Calculated properties

## TeOF2 (space group P21)
r²SCAN+rVV10 and r²SCAN results
remark: signs depend on the cell's orientation
piezoelectric stress constant (e34): 0.22 C m⁻²
piezoelectric stress constant (e36): -0.06 C m⁻²

## rhombohedral Al1 Cr2 O6 V1 (space group R3)
r²SCAN+U and HSE06 results
remark: signs depend on the cell's orientation
piezoelectric stress constant (e11): 0.23 C m⁻²
piezoelectric stress constant (e14): 0.04 C m⁻²
piezoelectric stress constant (e15): 0.07 C m⁻²
piezoelectric stress constant (e22): -0.12 C m⁻²
piezoelectric stress constant (e31): -0.45 C m⁻²
piezoelectric stress constant (e33): -0.17 C m⁻²

## Sr2YCu2CoO7 (space group Ima2)
r²SCAN+U and HSE06 results
remark: signs depend on the cell's orientation
piezoelectric stress constant (e15): 0.20 C m⁻²
piezoelectric stress constant (e24): 0.08 C m⁻²
piezoelectric stress constant (e31): 0.28 C m⁻²
piezoelectric stress constant (e32): -0.03 C m⁻²
piezoelectric stress constant (e33): -0.46 C m⁻²

## orthorhombic Ba1 P2 Sr1 Zn1 (space group Cmc2₁)
r²SCAN+rVV10 and r²SCAN results
remark: signs depend on the cell's orientation
piezoelectric stress constant (e15): 0.14 C m⁻²
piezoelectric stress constant (e24): 0.47 C m⁻²
piezoelectric stress constant (e31): 0.11 C m⁻²
piezoelectric stress constant (e32): 0.81 C m⁻²
piezoelectric stress constant (e33): -1.37 C m⁻²

## monoclinic F1 P1 S3 (space group Pc)
r²SCAN+rVV10 and r²SCAN results
remark: signs depend on the cell's orientation
piezoelectric stress constant (e31): -0.01 C m⁻²
piezoelectric stress constant (e32): -0.01 C m⁻²
piezoelectric stress constant (e33): 0.08 C m⁻²
piezoelectric stress constant (e35): -0.02 C m⁻²

## beta-LaSc₃(BO₃)₄
r²SCAN results
remark: signs depend on the cell's orientation
piezoelectric stress constant (e11): -0.97 C m⁻²
piezoelectric stress constant (e14): 0.43 C m⁻²

## tetragonal Ag1 Al1 Cd2 Te4 (space group I4̄2m)
r²SCAN+rVV10 and r²SCAN results
remark: signs depend on the cell's orientation
piezoelectric stress constant (e14): -0.15 C m⁻²
piezoelectric stress constant (e36): -0.06 C m⁻²

## monoclinic Cr1 Cs1 P2 S7 (space group C2)
r²SCAN and HSE06 results
remark: signs depend on the cell's orientation
piezoelectric stress constant (e14): -0.05 C m⁻²
piezoelectric stress constant (e16): 0.06 C m⁻²
piezoelectric stress constant (e21): -0.06 C m⁻²
piezoelectric stress constant (e22): 0.07 C m⁻²
piezoelectric stress constant (e23): 0.04 C m⁻²
piezoelectric stress constant (e25): -0.18 C m⁻²

## tetragonal ordered Mg₀.₂₅Zn₀.₇₅S (space group I4̄2m)
r²SCAN results
remark: signs depend on the cell's orientation
piezoelectric stress constant (e14): -0.19 C m⁻²
piezoelectric stress constant (e36): -0.18 C m⁻²

## trigonal Ba1 Ge4 O9 (space group P321)
r²SCAN results
remark: signs depend on the cell's orientation
piezoelectric stress constant (e11): -0.11 C m⁻²
piezoelectric stress constant (e14): 0.03 C m⁻²

## β-LiGaO₂
r²SCAN results
remark: signs depend on the cell's orientation
piezoelectric stress constant (e15): 0.34 C m⁻²
piezoelectric stress constant (e24): 0.31 C m⁻²
piezoelectric stress constant (e31): 0.41 C m⁻²
piezoelectric stress constant (e32): 0.47 C m⁻²
piezoelectric stress constant (e33): -1.03 C m⁻²

## trigonal Co1 La1 O6 Te1 (space group P312)
r²SCAN+U results
remark: signs depend on the cell's orientation
piezoelectric stress constant (e14): -0.27 C m⁻²
piezoelectric stress constant (e22): -0.41 C m⁻²

## tetragonal Pt4 Sb4 Ti1 Zr2 (space group I4̄2m)
r²SCAN results
remark: signs depend on the cell's orientation
piezoelectric stress constant (e14): -0.09 C m⁻²
piezoelectric stress constant (e36): -0.04 C m⁻²

## KYSiS4 (space group P21)
r²SCAN results
remark: signs depend on the cell's orientation
piezoelectric stress constant (e34): -0.07 C m⁻²
piezoelectric stress constant (e36): 0.03 C m⁻²

## monoclinic B1 Se3 Tl1 (space group Cc)
r²SCAN results
remark: signs depend on the cell's orientation
piezoelectric stress constant (e31): 0.15 C m⁻²
piezoelectric stress constant (e32): 0.11 C m⁻²
piezoelectric stress constant (e33): 0.27 C m⁻²
piezoelectric stress constant (e35): -0.01 C m⁻²

## RbCu2TaTe4 (space group Ama2)
r²SCAN+rVV10 and r²SCAN results
remark: signs depend on the cell's orientation
piezoelectric stress constant (e15): 0.13 C m⁻²
piezoelectric stress constant (e24): 0.05 C m⁻²
piezoelectric stress constant (e31): -0.01 C m⁻²
piezoelectric stress constant (e32): 0.03 C m⁻²
piezoelectric stress constant (e33): 0.09 C m⁻²

## tetragonal Be2 Cu1 Ga1 Se4 (space group I4̄2m)
r²SCAN results
remark: signs depend on the cell's orientation
piezoelectric stress constant (e14): -0.19 C m⁻²
piezoelectric stress constant (e36): -0.10 C m⁻²

## monoclinic Ag2 Ge1 Hg1 S3 Te1 (space group Cm)
r²SCAN+rVV10 and r²SCAN results
remark: signs depend on the cell's orientation
piezoelectric stress constant (e31): 0.27 C m⁻²
piezoelectric stress constant (e32): 0.02 C m⁻²
piezoelectric stress constant (e33): 0.12 C m⁻²
piezoelectric stress constant (e35): -0.01 C m⁻²

## orthorhombic Se (space group C222₁)
r²SCAN+rVV10 and r²SCAN results
remark: signs depend on the cell's orientation
piezoelectric stress constant (e14): -0.23 C m⁻²
piezoelectric stress constant (e25): -0.21 C m⁻²
piezoelectric stress constant (e36): -0.17 C m⁻²

## triclinic Al1 Ba1 N7 O2 Si5 (space group P1)
r²SCAN results
remark: signs depend on the cell's orientation
piezoelectric stress constant (e21): -0.17 C m⁻²
piezoelectric stress constant (e22): 0.70 C m⁻²
piezoelectric stress constant (e23): -0.08 C m⁻²
piezoelectric stress constant (e24): 0.53 C m⁻²
piezoelectric stress constant (e25): -0.32 C m⁻²
piezoelectric stress constant (e26): 0.12 C m⁻²

## Zn2Fe2OTe3 (space group P-4m2)
r²SCAN and PBEsol+U results
remark: signs depend on the cell's orientation
piezoelectric stress constant (e15): 0.44 C m⁻²
piezoelectric stress constant (e31): -0.40 C m⁻²

## tetragonal H8 Li3 N4 Na1 (space group I4̄)
r²SCAN results
remark: signs depend on the cell's orientation
piezoelectric stress constant (e14): -0.19 C m⁻²
piezoelectric stress constant (e15): -0.12 C m⁻²
piezoelectric stress constant (e31): -0.02 C m⁻²
piezoelectric stress constant (e36): 0.03 C m⁻²

## sillenite Bi₁₂SiO₂₀
r²SCAN results
remark: signs depend on the cell's orientation
piezoelectric stress constant (e14): 1.37 C m⁻²
measured: piezoelectric coefficient e14 = 1 C/m² (cubic, single crystal)

## PtSnSe (space group Pca21)
r²SCAN results
remark: signs depend on the cell's orientation
piezoelectric stress constant (e15): -0.19 C m⁻²
piezoelectric stress constant (e24): -0.04 C m⁻²
piezoelectric stress constant (e31): -0.24 C m⁻²
piezoelectric stress constant (e32): 0.13 C m⁻²
piezoelectric stress constant (e33): 0.11 C m⁻²

## tetragonal Ag2 Al1 In1 Te4 (space group I4̄)
r²SCAN+rVV10 and r²SCAN results
remark: signs depend on the cell's orientation
piezoelectric stress constant (e14): -0.13 C m⁻²
piezoelectric stress constant (e15): 0.01 C m⁻²
piezoelectric stress constant (e31): -0.01 C m⁻²
piezoelectric stress constant (e36): -0.05 C m⁻²

## monoclinic ordered Cd₀.₅Zn₀.₅Te (space group Cm)
r²SCAN+rVV10 and r²SCAN results
remark: signs depend on the cell's orientation
piezoelectric stress constant (e31): 0.00 C m⁻²
piezoelectric stress constant (e32): -0.03 C m⁻²
piezoelectric stress constant (e33): 0.01 C m⁻²
piezoelectric stress constant (e35): -0.03 C m⁻²

## Zn3Ti2O7 (space group Cmc21)
r²SCAN results
remark: signs depend on the cell's orientation
piezoelectric stress constant (e15): 0.59 C m⁻²
piezoelectric stress constant (e24): 4.02 C m⁻²
piezoelectric stress constant (e31): 0.29 C m⁻²
piezoelectric stress constant (e32): 3.67 C m⁻²
piezoelectric stress constant (e33): 5.50 C m⁻²

## orthorhombic F2 N1 P1 (space group Cmc2₁)
r²SCAN+rVV10 and r²SCAN results
remark: signs depend on the cell's orientation
piezoelectric stress constant (e15): -0.01 C m⁻²
piezoelectric stress constant (e24): -0.03 C m⁻²
piezoelectric stress constant (e31): -0.02 C m⁻²
piezoelectric stress constant (e32): -0.03 C m⁻²
piezoelectric stress constant (e33): 0.29 C m⁻²

## triclinic Ga2 S2 Te2 Zn1 (space group P1)
r²SCAN+rVV10 and r²SCAN results
remark: signs depend on the cell's orientation
piezoelectric stress constant (e31): 0.00 C m⁻²
piezoelectric stress constant (e32): -0.01 C m⁻²
piezoelectric stress constant (e33): 0.00 C m⁻²
piezoelectric stress constant (e34): 0.04 C m⁻²
piezoelectric stress constant (e35): 0.07 C m⁻²
piezoelectric stress constant (e36): -0.10 C m⁻²

## monoclinic Ca1 Cr2 O7 (space group P2₁)
r²SCAN results
remark: signs depend on the cell's orientation
piezoelectric stress constant (e34): -0.04 C m⁻²
piezoelectric stress constant (e36): 0.01 C m⁻²

## tetragonal Co1 Ga1 O6 Te1 (space group P4₂nm)
r²SCAN+U results
remark: signs depend on the cell's orientation
piezoelectric stress constant (e15): -0.17 C m⁻²
piezoelectric stress constant (e31): -0.10 C m⁻²
piezoelectric stress constant (e33): 0.09 C m⁻²

## triclinic As2 La4 O4 S5 (space group P1)
r²SCAN results
remark: signs depend on the cell's orientation
piezoelectric stress constant (e21): -0.03 C m⁻²
piezoelectric stress constant (e22): -0.21 C m⁻²
piezoelectric stress constant (e23): -0.05 C m⁻²
piezoelectric stress constant (e24): 0.10 C m⁻²
piezoelectric stress constant (e25): -0.12 C m⁻²
piezoelectric stress constant (e26): 0.05 C m⁻²